DFT results

orthorhombic Sc6IrCu2 [#71] by r²SCAN → hyperbolic window width 0.00 eV, avg. Im ε_inter for λ from 800 to 2500 nm 35
orthorhombic Mg3Pd3Sn [#65] by r²SCAN → hyperbolic window width 0.00 eV, avg. Im ε_inter for λ from 800 to 2500 nm 33
tetragonal Y3MgAu2 [#123] by r²SCAN → hyperbolic window width 0.00 eV, avg. Im ε_inter for λ from 800 to 2500 nm 30
tetragonal Ba2Pd4In3Ga [#115] by r²SCAN → hyperbolic window width 0.00 eV, avg. Im ε_inter for λ from 800 to 2500 nm 39
MgAu4ZnAl2 [R-3m] by r²SCAN → hyperbolic window width 0.00 eV, avg. Im ε_inter for λ from 800 to 2500 nm 28
ScZrPdZn [P4mm] by r²SCAN → hyperbolic window width 0.00 eV, avg. Im ε_inter for λ from 800 to 2500 nm 42
monoclinic Ti6C3O2N [#12] by r²SCAN → hyperbolic window width 0.00 eV, avg. Im ε_inter for λ from 800 to 2500 nm 33
HfTiPt2 [Amm2] by r²SCAN → hyperbolic window width 0.00 eV, avg. Im ε_inter for λ from 800 to 2500 nm 43
orthorhombic La3Pd2Au9 [#71] by r²SCAN → hyperbolic window width 0.00 eV, avg. Im ε_inter for λ from 800 to 2500 nm 39
orthorhombic SrAg6In6 [#71] by r²SCAN → hyperbolic window width 0.00 eV, avg. Im ε_inter for λ from 800 to 2500 nm 59
orthorhombic Ti5Co [#63] by r²SCAN → hyperbolic window width 0.00 eV, avg. Im ε_inter for λ from 800 to 2500 nm 49
hexagonal TbCuGe [#186] by r²SCAN → hyperbolic window width 0.09 eV, avg. Im ε_inter for λ from 800 to 2500 nm 24
tetragonal La2ScPd4Ga3 [#115] by r²SCAN → hyperbolic window width 0.00 eV, avg. Im ε_inter for λ from 800 to 2500 nm 41
orthorhombic Mg4ZnGa2 [#63] by r²SCAN → hyperbolic window width 0.00 eV, avg. Im ε_inter for λ from 800 to 2500 nm 75
Sc2MgZr [R3m] by r²SCAN → hyperbolic window width 0.00 eV, avg. Im ε_inter for λ from 800 to 2500 nm 50
tetragonal CaZnGa6 [#123] by r²SCAN → hyperbolic window width 0.00 eV, avg. Im ε_inter for λ from 800 to 2500 nm 44